Computed values

crystal; case; theory; remark; O K-edge NEXAFS peak position (5th of 5) [eV]
a-InGaZnO₄ cooled at a rate of 3 × 10¹² K/s; O atom (neighbours Ga at 1.85 Å (which has 4 O), In at 2.09 Å (6 O), In at 2.20 Å (6 O)), quenched structure 4, no defects, broadening of 1 eV, energy axis shifted so the ZnO peak matches experiment; r²SCAN with half a core hole; "such values missed their lab check; a learned potential made the glass"; 545.7